Within HSE06, vanadium at the hafnium position in hafnium silicate (I4_1/amd) (most favourable atomic arrangement for each defect charge) (remark: not checked against measurements) is found to have a trace of the relaxation volume tensor for q = -2, EF at the VBM of 5.6 Å³ and a relaxation volume at charge -2, Fermi level at the bottom of the conduction band of -2.3 Å³.

The hydrogen interstitial (H(i)) in ordered AlSb0.5As0.5 (P-4m2) (ordered alloy, elemental reference states for all atomic chemical potentials) was studied in rev-vdW-DF2 with HSE06 band edges (remark: a lower state may be missing; not checked against measurements), where its formation energy ΔEf with the Fermi level at the center of the bandgap equals 0.99 eV and its stable charge state q at midgap EF equals -1 e.

Within r2SCAN+rVV10, hydroxylated m-ZrO2(001) (7.5 bridging OH/nm²) after adsorption of 5.6 HCl/nm² (1.07 nm² surface cell) (remark: a rebuilt layer, which a real surface needn't reach; from a provisional projection) is found to have a mean Cl-Zr ICOHP for added chlorine bonded to 1 Zr of -2.98 eV and an average Cl–Zr ICOBI of added Cl atoms coordinated to 1 Zr of 0.49.

Within HSE06 on r2SCAN geometries, a Zn atom (bonded to 4 O; 3.94 Å from the defect) at an O vacancy holding one H (charge -1; as H on metal; the missing O was bonded to 1 In, 1 Ga and 1 Zn; nearest metals Ga at 1.5 Å, Zn at 1.9 Å, In at 2.0 Å, Zn at 3.4 Å and Zn at 3.7 Å) in amorphous InGaZnO_x (In/Ga/Zn molar ratio 2/1/2) (remark: such values missed their lab check; a learned potential made the glass; it may ionize in a larger cell; metals trap two of the electrons, and in HSE06 such forms are almost never as stable as charge +1) is found to have a ⁶⁷Zn C_Q of -25.5 MHz.